First-principles data

MACE-MPA-0 (machine-learned potential) predicts that Ge1 Sn1 Te4 [Cmmm, No. 65] (remark: doubtful: it relaxed to a cell whose proportions differ from the given one's by over 8%) has a cell volume per atom of 33.5 Å³ per atom.

SevenNet-0 (machine-learned potential) gives Cr1 Hf3 N7 Nb3 [Cm, No. 8] (-1.5% biaxial strain in the (010) plane) a cell volume per atom of 11.0 Å³ per atom.

SevenNet-l3i5 (machine-learned potential) predicts that S4 Si1 Zr1 [Cmmm, No. 65] has a cell volume per atom of 20.6 Å³ per atom.

rVV10 predicts that S1 Se1 Sn4 Te2 [Pm, No. 6] has a cell volume per atom of 31.2 Å³ per atom.